monoclinic hafnium oxide, nickel on the hafnium site (Ni_Hf), total spin moment of 2 μB in the +2 charge state and 1 μB in the +1 charge state
functional: HSE06
remark: the same atoms are lower as another defect; such energies were too low in their lab check
vertical emission energy if radiative (electron capture at charge +2): 4.40 eV